Calculated properties

HLE17 predicts that a sheet of Sb4STe5 [Cm] (2 layers) has a computed band gap of 0.58 eV.
PET-OMat-S+D3(BJ) (machine-learned potential) predicts that a H6 Ir1 Li1 Rb2(11-20) slab [P-3m1, trigonal] (8.9 Å thick film) has a surface energy of 0.46 J/m².
TM predicts that Pd_{Ir} in Ir3 Ru1 [P63/mmc, hexagonal] (1 in every 18 substituted) (remark: doubtful: it includes the strain energy of another functional's geometry) has a substitution energy of 0.51 eV.
mBEEF gives a thin film exposing the (0001) face of Al1 Fe2 (≈10-Å-thick layer, film plane {111} in the underlying cubic frame) a density of states within about 0.2 eV of the Fermi level of 0.575 states/eV per atom, a spin polarisation near the Fermi level of -25.90 % and a largest spin moment on one atom of 2.480 μB.